SiGeSe₂S₂ (P1), 1 + 1 superlattice | HSE06+D3 | mean distance from Se to its 2 nearest neighbours 2.312 Å